Calculated properties

Within r2SCAN+rVV10, wurtzite GaN doped with 8.33% Gd on the cation sites ((0001) film with εxx = εyy = -2% in the film plane, one Ga₄₄Gd₄N₄₈ SQS supercell, all dipoles reversed together via the layered hexagonal structure) (remark: not checked against measurements) is found to have a polarization reversal barrier of 594.7 meV per formula unit and a ΔE between final and initial polarization states, E_final − E_initial, with dopants kept on their original sites of 0.5 meV per formula unit.